DFT results

## Ca1 Ni1 (R-3m)
r2SCAN+rVV10 results
lowest-energy plasmon: 8.59 eV

## Mo2 Ta5 (C2/m)
r2SCAN results
lowest-energy plasmon: 14.56 eV